First-principles data

TaNb (Pm-3m), (110) surface, 7.0 Å film | GGA-PBEsol | N(E) within ~0.2 eV of E_F 1.182 states/eV per atom
Al3CoRhRu (Amm2, No. 38) | DFT-LDA (remark: doubtful: it includes the strain energy of another functional's geometry) | formation enthalpy -0.8 eV atom⁻¹
ScHfRu2 (P4/mmm), (110) surface, 6.8 Å film | GGA-PBE | workfunction 4.3 eV
Nb2S3Te (P3m1, No. 156), point defect V_Te (q = 0), 24-atom host supercell, chemical potentials taken from the elemental phases | optB88-vdW (remark: doubtful: it includes the strain energy of another functional's geometry) | defect formation enthalpy ΔH_f 0.8 eV